Calculated properties

## interstitial oxygen near the interface between amorphous HfO2 and the underlying amorphous SiO2, 5.3 Å inside a-HfO2 from interface 1, coordinated by 2 O (q = +2) or 3 Hf (q = -2)
HISS results
remark: one site in one model; the defect moves or rebonds away from this site; not converged with the cell's size; the same calculation in HSE06 missed its lab check
defect level (+2/0) above E_V of a-HfO2: 1.69 eV
defect level (0/-2) above E_V of a-HfO2: 2.33 eV

## defect complex of an oxygen vacancy and an added hydrogen atom near the a-HfO2/a-Al2O3 heterointerface, d_int = 0.1 Å (in a-Al2O3, from interface #1)
r2SCAN results
remark: one site in one model; the passivant doesn't stay bonded at the defect; the defect moves or rebonds away from this site; its depth differs with its charge; the same calculation in HSE06 missed its lab check
defect level (+3/+1) above E_V of a-HfO2: 2.88 eV